r²SCAN+rVV10 gives NiTaSe3 (P21/m) an atomic volume of 21.5 Å^3/atom.
r²SCAN+U predicts that mawbyite (PbFe2As2O10H2) has a mean Bader basin volume V_Bader of Pb of 21.2 Å3, a mean Bader basin volume V_Bader of Fe of 7.8 Å3, a mean Bader basin volume V_Bader of H of 1.6 Å3, a mean Bader basin volume V_Bader of As of 7.7 Å3 and a mean Bader basin volume V_Bader of O of 14.2 Å3.
DFT (r2SCAN) gives Co2K3Br8 (R-3m) a Weiss constant θ of 2.3 K.
DFT (r2SCAN) gives Ti2PdAu (P4/mmm) a modulus of the palladium nuclear quadrupole coupling e²Qq/h of 66.2 MHz and a highest Pd NQR frequency of 19.9 MHz.
DFT (r2SCAN) gives Zn2CuMg3 (Cmmm) a lightness (L*) of 94, a CIE a* of 1, a b* value of 3 and a C*ab of 3.
hybrid DFT (HSE06) predicts that PuNp2Ba3O9 (C2/m) has a calculated bandgap energy of 2.80 eV.
DFT (r2SCAN) predicts that MoSi (P213) has a lightness (L*) of 72, a CIE a* of -5, a b* value of -5 and a C*ab of 7.
hybrid DFT (HSE06) gives Cs2B2S7 (C2/c) a calculated direct band gap of 3.94 eV and a calculated SOC-corrected band gap of 3.86 eV.
DFT (r2SCAN) gives V5Zn (Cmmm) a plasma frequency of 5.13 eV, an RMS Fermi velocity of 3.35 ×10⁵ m/s, an electrical resistivity times electron MFP of 7.01 ×10⁻¹⁶ Ω m², a minimum plasma frequency of 2.94 eV, a maximum Drude plasma frequency of 6.50 eV and a ρλ along the most favorable axis of 4.31 ×10⁻¹⁶ Ω m².
DFT (r2SCAN) predicts that Al5Co6Cr (Cmmm) has an atomic volume of 11.4 Å^3/atom.
r²SCAN+rVV10 gives C14H12S6 (C2/c) a mean Bader basin volume V_Bader of C of 10.0 Å3, a mean Bader basin volume V_Bader of H of 6.8 Å3 and a mean Bader basin volume V_Bader of S of 25.6 Å3.
DFT (r2SCAN) predicts that Ga2YLa2 (C2/m) has a smallest gallium–gallium separation d_min of 2.62 Å, a shortest Y–Ga distance of 2.98 Å and a shortest La–Ga distance of 3.11 Å.
r²SCAN+rVV10 predicts that ordered Cs0.5Li0.5Cl (P4/nmm) has a modulus of the lithium nuclear quadrupole coupling e²Qq/h of 0.0055 MHz and a highest Li NQR frequency of 0.0027 MHz.
r²SCAN+U predicts that NpMnPbO5 (P-1) has an abs(m_spin) on Mn (SOC) of 3.98 μB, an abs(m_spin) on Np (SOC) of 1.06 μB and a net spin magnetic moment including spin–orbit interaction of 5.94 μB per formula unit.
r²SCAN shifted to the HSE06 gap predicts that Zn4RbAsP2 (P4/mmm) has a zero-frequency electronic refractive index of 3.04, a clamped-ion dielectric permittivity ε(∞) of 9.23, an index of refraction n for 589 nm light of 3.46, a Δn (long-wavelength limit) of 0.097, a birefringence value (Δn) at λ = 589 nm of 0.141 and a direct absorption onset at α = 1 μm⁻¹ of 2.21 eV.
r²SCAN+rVV10 gives PtC10N2H8Br2Cl2 (P-1) a nitrogen 2p occupation number per atom of 3.4, a centroid of the occupied N 2p PDOS (E_VBM = 0) of -6.22 eV, a hydrogen 1s occupation number per atom of 0.6, a centroid of the occupied H 1s PDOS (E_VBM = 0) of -6.67 eV, a platinum 5d occupation number per atom of 8.5 and a centroid of the occupied Pt 5d PDOS (E_VBM = 0) of -1.81 eV.
r²SCAN+U gives V3KFr2F12 (R-3) an electron DOS effective mass of 26 m_0, an effective density of states in the conduction band at room temperature of 3.2e+21 per cm³, a CB1–CB2 separation within the CBM spin channel of 0.00 eV, a spin splitting between the conduction band edges of 1.22 eV, a DOS effective mass m*_DOS (holes) of 32 m_0 and an effective density of states in the valence band at room temperature of 4.4e+21 per cm³.
DFT (r2SCAN) gives IrLuSr3O6 (R-3c) an average electron effective mass of 0.76 m_0.
hybrid DFT (HSE06) predicts that GaAuSe2 (P42/m) has a calculated direct band gap of 3.44 eV, a calculated SOC-corrected band gap of 2.72 eV and a calculated lowest direct bandgap including spin-orbit interaction of 3.34 eV.
DFT (r2SCAN) gives Pd2Sr3P4 (C2/m) an average Sr Bader charge of 1.42 e, an average Pd Bader charge of -0.57 e and an average P Bader charge of -0.78 e.
DFT (r2SCAN) gives AlPd2La2 (P4/mbm) an aluminum 3p occupation number per atom of 2.0 and a DOS-weighted average of E − EF over occupied Al 3p states of -1.77 eV.
r²SCAN+rVV10 gives SnYSe (I4/mmm) an Y 4d partial density of states at the Fermi level per eV per Y atom of 0.49, a Sn 5s partial density of states at the Fermi level per eV per Sn atom of 0.041, a Sn 5p partial density of states at the Fermi level per eV per Sn atom of 0.48 and a Se 4p partial density of states at the Fermi level per eV per Se atom of 0.089.
DFT (r2SCAN) gives Mn2ScGe2 (I4/mmm) a bare Drude plasma energy of 2.44 eV, a lowest volume plasmon energy Ep of 16.92 eV, a solar absorptance of an opaque sample of 49 %, a visible transmittance T_vis at a film thickness of 10 nm of 26 % and an avg. Im ε_inter for λ from 800 to 2500 nm of 27.
r²SCAN with spin–orbit coupling gives CuLaBaS3 (Cmcm) a hole-band spin splitting of 0.00 meV, a valence-band spin-splitting coefficient α of 0.00 eV Å, a conduction-electron spin splitting of 0.00 meV and a conduction band spin splitting parameter αc of 0.00 eV Å.
DFT (r2SCAN) gives AlGa2Sc8 (Immm) an E_f of -0.33 eV/atom.
DFT (r2SCAN) gives SnPd7P2 (I4/mmm) a 400–700 nm absorption cross section per volume of a sphere in water in the small-particle limit of 21 μm²/μm³ and a 700–1350 nm absorption cross section per volume of a sphere in water in the small-particle limit of 5.1 μm²/μm³.
DFT (r2SCAN) predicts that La3MgAg (Cmcm) has a density of states at the Fermi energy of 0.96 per eV per atom.
hybrid DFT (HSE06) predicts that SnCa7N6 (Ibam) has a calculated bandgap energy of 2.09 eV.
DFT (r2SCAN) gives La2Pt6Si (P-3m1) a ρλ along the worst axis of 26.0 ×10⁻¹⁶ Ω m².
DFT (r2SCAN) gives Ga3AgSc4 (P4/mmm) a ρλ along the worst axis of 20.8 ×10⁻¹⁶ Ω m².
r²SCAN+U+rVV10 gives KBaVCl6 (P-31c) a modulus of the barium nuclear quadrupole coupling e²Qq/h of 52.6 MHz, a highest Ba NQR frequency of 26.3 MHz, an electric field gradient Vzz at V of 7.37 ×10²¹ V/m², a quadrupole asymmetry parameter for vanadium of 0.00, a modulus of the vanadium nuclear quadrupole coupling e²Qq/h of 9.27 MHz and a highest V NQR frequency of 1.99 MHz.
r²SCAN+rVV10 gives ordered K1.5Na0.5NpSe3 (C2/m) an average K Bader charge of 0.80 e, an average Na Bader charge of 0.86 e, an average Np Bader charge of 1.93 e and an average Se Bader charge of -1.19 e.